First-principles data

formula, space group, theory, photon energy at which the interband ε2 reaches 1 for the best-conducting or the mean polarization [eV], lowest plasmon energy for the most conductive or the average polarisation [eV]
calcium subnitride (Ca2N), "P-3m1, #164", "r²SCAN, for the best-conducting or the mean polarisation", 2.05, 1.51